formula, system, functional, remark, tilt of the tails from the surface normal [degrees]
pristine α-Al2O3(1-102), "ordered monolayer of the amine C8H19N (R-NH2 → RNH2*, R = octyl), 1-molecule cell, 4.11 molecules/nm²", rev-vdW-DF2, this kind of calculation missed its lab check; such tilts were far too large, 46